Computed values

| compound | space group | case | theory | calculated band gap [eV] |
|---|---|---|---|---|
| LuScO3 | R3m | on the lattice of GaScO3 | LAK | 3.53 |
| orthorhombic LaPtSi2 | Cmcm, orthorhombic | - | HSE12s | 0.00 |
| rhombohedral Pb2SnCdTe4 | R-3m, rhombohedral | - | HSE | 0.54 |
| SnSeTe | - | sheet, +1% biaxial strain in its plane | HSE | 0.35 |
| ZrSnS2Se2 | - | ultrathin sheet | r²SCAN | 0.18 |
| InGa4P2As3 | Imm2 | - | TASK | 1.63 |
| orthorhombic Ge7C | Pmm2, orthorhombic | ε_biax = +1% in the (010) plane | optB88-vdW | 0.00 |
| monoclinic C10F4N4S4 | P21/c, monoclinic | at the lattice parameters of C10H4N4S4 | HSE06+D3(BJ) | 2.09 |